First-principles data

| formula | space group | system | theory | result |
|---|---|---|---|---|
| Ta₂NbN₃ | P6̄2c, hexagonal | - | r2SCAN meta-GGA | lattice parameter along the a axis 5.209 Å; c 5.823 Å; calculated density 12.06 g/cm3; average nearest-neighbour interatomic distance 2.079 Å |
| AgCuAl₆ | P4/mmm, tetragonal | - | r2SCAN meta-GGA | lattice parameter along the a axis 5.608 Å; c 3.967 Å; calculated density 4.436 g/cm3; average nearest-neighbour interatomic distance 2.755 Å |
| CdInPSe | R3m, rhombohedral | - | HSE06 hybrid DFT | lattice parameter along the a axis 4.232 Å; c 21.05 Å; calculated density 5.145 g/cm3; average nearest-neighbour interatomic distance 2.576 Å; mean nearest-neighbour (NN) distance of selenium for a coordination number of 4 2.659 Å |
| ordered Sn₀.₃Si₀.₇ | I4̄m2, tetragonal | -1.5% (001) biaxial strain | r2SCAN meta-GGA | lattice parameter along the a axis 4.000 Å; c 29.48 Å; calculated density 3.892 g/cm3; average nearest-neighbour interatomic distance 2.455 Å; minimum distance from Si to its nearest neighbors 2.387 Å; longest center-to-vertex distance in the Si coordination polyhedron 2.549 Å |
| GeSn₆C | P3m1, trigonal | - | r2SCAN meta-GGA | lattice parameter along the a axis 4.280 Å; c 14.45 Å; calculated density 5.775 g/cm3; average nearest-neighbour interatomic distance 2.544 Å; minimum distance from C to its nearest neighbors 2.208 Å; longest center-to-vertex distance in the C coordination polyhedron 2.208 Å |
| WMo₂STe₃Se₂ | Cm, monoclinic | - | r2SCAN+rVV10 | lattice parameter along the a axis 17.54 Å; unit-cell parameter b 3.395 Å; c 7.208 Å; calculated density 7.524 g/cm3; average nearest-neighbour interatomic distance 2.551 Å; β (conventional cell) 102.7 deg |
| Bi₂Te₂O₇ | C2/m, monoclinic | - | HSE06 hybrid DFT | lattice parameter along the a axis 8.084 Å; unit-cell parameter b 8.043 Å; c 6.029 Å; calculated density 6.730 g/cm3; average nearest-neighbour interatomic distance 1.998 Å; β (conventional cell) 98.72 deg |
| Pb5S3Se2 | R-3m | -3% uniaxial strain along [0001] | r2SCAN meta-GGA | lattice parameter along the a axis 4.326 Å; c 50.87 Å; calculated density 7.794 g/cm3; average nearest-neighbour interatomic distance 3.011 Å; minimum distance from S to its nearest neighbors 2.988 Å; longest center-to-vertex distance in the S coordination polyhedron 2.992 Å |
| ordered HgS₀.₇₅Te₀.₂₅ | Pmn2₁, orthorhombic | - | r2SCAN meta-GGA | lattice parameter along the a axis 8.591 Å; unit-cell parameter b 7.449 Å; c 7.049 Å; calculated density 7.555 g/cm3; average nearest-neighbour interatomic distance 2.600 Å; mean nearest-neighbour (NN) distance of mercury for a coordination number of 4 2.640 Å |
| W₂MoC₂Si | Cm, monoclinic | - | GGA-PBEsol | lattice parameter along the a axis 8.070 Å; unit-cell parameter b 2.949 Å; c 6.020 Å; calculated density 12.12 g/cm3; average nearest-neighbour interatomic distance 2.198 Å; β (conventional cell) 99.42 deg |
| Ga3AlNAs3 | Pm | -0.5% biaxial strain in the (001) plane | r2SCAN meta-GGA | lattice parameter along the a axis 6.178 Å; unit-cell parameter b 3.730 Å; c 6.611 Å; calculated density 5.177 g/cm3; average nearest-neighbour interatomic distance 2.201 Å; minimum distance from As to its nearest neighbors 2.354 Å |
| Mg₄IrMn | I422, tetragonal | - | r2SCAN meta-GGA | lattice parameter along the a axis 6.606 Å; c 5.267 Å; calculated density 4.976 g/cm3; average nearest-neighbour interatomic distance 2.735 Å; mean nearest-neighbour (NN) distance of manganese for a coordination number of 10 2.756 Å |
| AuAg | R3̄m, rhombohedral | - | r2SCAN meta-GGA | lattice parameter along the a axis 2.921 Å; c 14.14 Å; calculated density 14.53 g/cm3; average nearest-neighbour interatomic distance 2.898 Å |
| Ba₂SrAs₂ | P3̄m1, trigonal | +1.5% (0001) biaxial strain | HSE06 hybrid DFT | lattice parameter along the a axis 5.535 Å; c 6.982 Å; calculated density 4.590 g/cm3; average nearest-neighbour interatomic distance 3.310 Å; minimum distance from As to its nearest neighbors 3.260 Å; longest center-to-vertex distance in the As coordination polyhedron 3.535 Å |
| CdInAsS | R3m, rhombohedral | - | HSE06 hybrid DFT | lattice parameter along the a axis 4.254 Å; c 20.75 Å; calculated density 5.120 g/cm3; average nearest-neighbour interatomic distance 2.572 Å |
| HgCd₂TeSe₂ | Cm, monoclinic | - | r2SCAN meta-GGA | lattice parameter along the a axis 7.707 Å; unit-cell parameter b 4.455 Å; c 10.89 Å; calculated density 6.316 g/cm3; average nearest-neighbour interatomic distance 2.692 Å; mean nearest-neighbour (NN) distance of tellurium for a coordination number of 4 2.802 Å |